PBEsol gives In3P2As (C2) (remark: doubtful: the gap is so narrow that the bands may be inverted) a me* of 0.02 m_0.
PBEsol gives Hg8N4I3Cl (P-3m1) a me* of 0.24 m_0.
LDA gives CaMg5P4 (P-3m1) a me* of 0.41 m_0.
HSE06+D3 gives a 2D sheet of NaH3O2 (Pbca) (2 ML) (remark: doubtful: two programs disagree under rVV10) a me* of 0.75 m_0.
PBEsol predicts that Cs2Tl3I2Br3 (C2/m) has a me* of 0.76 m_0.
rVV10 gives a 2D sheet of Hf3SnS8 (P2/m) (1L) a me* of 0.33 m_0.
PBEsol gives Mg2CdHf3N6 (P31m) a me* of 0.74 m_0.
HSE06 gives FrCuO (Cmcm) a me* of 0.79 m_0.
r2SCAN gives Hf2Ti2Ni4Si3Ge (Cm) (remark: doubtful) a me* of 0.79 m_0.
r2SCAN predicts that In4Al4P6SbAs (Cm) (remark: doubtful) has a me* of 0.33 m_0.
r2SCAN gives a 2D sheet of Sn3ZnO4 (Amm2) (3 ML) a me* of 0.50 m_0.
r2SCAN gives Li2SrCaMg2Si2N6 (C2) a me* of 0.99 m_0.
PBEsol predicts that Rb3RhClF5 (Cm) (remark: doubtful) has a me* of 4.35 m_0.
r2SCAN gives Ca5MgSe6 (P-62m) a me* of 0.31 m_0.
r2SCAN predicts that Sr4SbAsBr2 (I-4m2) has a me* of 0.40 m_0.
PBEsol gives AgInHfS3 (Cmcm) a me* of 0.37 m_0.
mBEEF gives CuSn2GaO4 (C2/m) a me* of 0.71 m_0.
TASK predicts that a 2D sheet of tin disulfide (R-3m) (1L) has a me* of 0.39 m_0.
r2SCAN gives Pb3SSe2 (P2_1/m) (remark: doubtful) a me* of 0.16 m_0.
r2SCAN+rVV10 predicts that a 2D sheet of molybdenum ditelluride (P-6m2) (2 ML) has a me* of 0.58 m_0.
r2SCAN+rVV10 gives Sn2Pt2SSe7 (Cm) a me* of 0.46 m_0.
r2SCAN+rVV10 predicts that Mo3S4Te2 (Cm) (remark: doubtful) has a me* of 0.67 m_0.
PBEsol gives MgCd3Ti4N8 (P1) a me* of 1.50 m_0.
r2SCAN-L gives Rb4IBr3F4 (Amm2) a me* of 1.28 m_0.
mBEEF predicts that Ag2HgGeS3Te (Cm) has a me* of 0.10 m_0.
r2SCAN+D3(BJ) gives a 2D sheet of diphosphorus trisulfide (Pmn2_1) (1L) a me* of 0.98 m_0.
HSE06 gives Ba3Sr3Ta2N6 (Pm) (remark: doubtful) a me* of 0.74 m_0.
r2SCAN predicts that Na2CdSiSe3S (Cm) has a me* of 0.25 m_0.
LDA predicts that RbAlS2 (Ama2) has a me* of 0.35 m_0.
HLE16 predicts that MgHg2ZnTe4 (R3m) has a me* of 0.08 m_0.
r2SCAN+D3(BJ) gives MgB2F8 (C2/m) a me* of 0.64 m_0.
r2SCAN predicts that ordered InTe0.5S2.5 (P1) has a me* of 1.00 m_0.